Crystal; Symmetry; Theory; Result
AlPtPdLa; P-6m2, hexagonal; r²SCAN; "per-atom electron population of the occupied Pt(5d) states 9.0; occupied Pt 5d band center relative to the Fermi level -3.66 eV; per-atom electron population of the occupied Al(3p) states 2.1; occupied Al 3p band center relative to the Fermi level -3.24 eV"
NaMgPuCl6; P-31c; r2SCAN+U; "Vzz(Na) -0.033 ×10²¹ V/m²; EFG asymmetry parameter η at the Na site 0.50; magnitude of CQ(Na) 0.082 MHz; highest Na NQR frequency 0.043 MHz; Vzz(Mg) -0.024 ×10²¹ V/m²; EFG asymmetry parameter η at the Mg site 0.82"
SnGa7In2; Cmmm, orthorhombic; r²SCAN; "shortest Ga–Ga distance 2.72 angstrom; shortest In–Ga bond length 2.79 angstrom; shortest Ga–Sn bond length 3.01 angstrom"
MoZrCa2O6; P21/c, monoclinic; r2SCAN+U; "mean net atomic charge of Ca from Bader analysis 1.60 e; mean net atomic charge of Zr from Bader analysis 2.63 e; mean net atomic charge of Mo from Bader analysis 2.36 e; mean net atomic charge of O from Bader analysis -1.36 e"
LaBC; P212121, orthorhombic; r²SCAN; "per-atom electron population of the occupied La(5d) states 1.8; occupied La 5d band center relative to the Fermi level -2.98 eV; per-atom electron population of the occupied La(4f) states 0.2; occupied La 4f band center relative to the Fermi level -2.20 eV; per-atom electron population of the occupied B(2p) states 2.3; per-atom electron population of the occupied C(2p) states 3.3"
CuCsPS4; I4/mcm, tetragonal; HSE06; max abs(m) in Cu atomic spheres 0.46 μB
AgYGe; F-43m, cubic; r²SCAN; V/N 22.7 Å³/atom
Ga4Pd; P-421c, tetragonal; r²SCAN; "imaginary part of the dielectric constant due to interband transitions at 3 eV 16; imaginary part of the dielectric constant due to interband transitions at 5 eV 6.0"